DFT results

orthorhombic CeBC3 in Amm2, no. 38
functional: GGA-PBE
total magnetic moment per atom: 0.1 μ_B/atom

Ba2CuO2(OH)2 in C2/c
functional: r2SCAN+rVV10
total magnetic moment per atom: 0.0 μ_B/atom

orthorhombic FeMnS2 in Pccm, no. 49
functional: GGA-PBEsol
remark: the magnetic order is undecided
total magnetic moment per atom: 0.2 μ_B/atom

monoclinic Ni3Lu4O9 in C2/m, no. 12
functional: r²SCAN
total magnetic moment per atom: 0.0 μ_B/atom

hexagonal Tl3PO4 in P6_3, no. 173
functional: r²SCAN
total magnetic moment per atom: 0.0 μ_B/atom

Sn5Sb2Te8 in P-3m1
functional: r2SCAN+rVV10
total magnetic moment per atom: 0.0 μ_B/atom

tetragonal Bi2Lu2O5Se in I-4m2, no. 119
functional: HSE06+D3
total magnetic moment per atom: 0.0 μ_B/atom

rhombohedral NdLiSe2 in R-3m, no. 166
functional: r2SCAN+rVV10
remark: 4f moments left out
total magnetic moment per atom: 0.0 μ_B/atom

monoclinic MgNiO4H2 in P2_1/c, no. 14
functional: r2SCAN+rVV10
total magnetic moment per atom: 0.0 μ_B/atom

rhombohedral Fe2Rb6Ge5As7 in R3m, no. 160
functional: GGA-PBEsol
total magnetic moment per atom: 0.0 μ_B/atom

Mg2PdAg in Fm-3m
functional: GGA-PBE
total magnetic moment per atom: 0.0 μ_B/atom

monoclinic SnGeS2 in P2_1/c, no. 14
functional: r2SCAN+rVV10
total magnetic moment per atom: 0.0 μ_B/atom

CsB3H8 in Cmcm
functional: r²SCAN
total magnetic moment per atom: 0.0 μ_B/atom

trigonal MoNa3Cl6 in P-31c, no. 163
functional: r2SCAN+rVV10
total magnetic moment per atom: 0.0 μ_B/atom

monoclinic Fe2SbO6 in C2/m, no. 12
functional: r²SCAN
total magnetic moment per atom: 0.0 μ_B/atom

hexagonal TiScGdB6 in P6mm, no. 183
functional: r²SCAN
total magnetic moment per atom: 0.8 μ_B/atom

monoclinic AlBiCl6 in P2_1, no. 4
functional: r2SCAN+rVV10
total magnetic moment per atom: 0.0 μ_B/atom

hexagonal PtGdSi in P6_3/mmc, no. 194
functional: r²SCAN
total magnetic moment per atom: 0.0 μ_B/atom

cubic BiRhTh in F-43m, no. 216
functional: r2SCAN+rVV10
total magnetic moment per atom: 0.0 μ_B/atom

ludlockite Fe4PbAs10O22
functional: r2SCAN+U+rVV10
total magnetic moment per atom: 0.0 μ_B/atom

cubic double perovskite FeAgCs2Br6
functional: HSE
total magnetic moment per atom: 0.0 μ_B/atom

trigonal Co8Ti6Ge3Si3 in P3m1, no. 156
functional: r²SCAN
total magnetic moment per atom: 0.0 μ_B/atom

hexagonal MnAcSi in P6_3/mmc, no. 194
functional: r²SCAN
total magnetic moment per atom: 0.0 μ_B/atom

Li2AlCrO4 in Pc
functional: r2SCAN+U
total magnetic moment per atom: 0.0 μ_B/atom

trigonal PdCs2C2 in P-3m1, no. 164
functional: r²SCAN
total magnetic moment per atom: 0.0 μ_B/atom

trigonal Sn2Ir2Sc in P-3m1, no. 164
functional: r²SCAN
total magnetic moment per atom: 0.0 μ_B/atom

tetragonal VNbO4 in I4_1md, no. 109
functional: GGA-PBE
total magnetic moment per atom: 0.3 μ_B/atom

orthorhombic PbI2 in Cmmm, no. 65
functional: GGA-PBE
total magnetic moment per atom: 0.0 μ_B/atom

Ca2(CN2)Te in P2/m
functional: r2SCAN+rVV10
total magnetic moment per atom: 0.0 μ_B/atom

trigonal Pb2AgTlF6 in P-3m1, no. 164
functional: GGA-PBEsol
total magnetic moment per atom: 0.0 μ_B/atom

hexagonal ScSbO3 in P6_3mc, no. 186
functional: r2SCAN+D4
total magnetic moment per atom: 0.0 μ_B/atom

K2ThI6 in P-31m
functional: r2SCAN+rVV10
total magnetic moment per atom: 0.0 μ_B/atom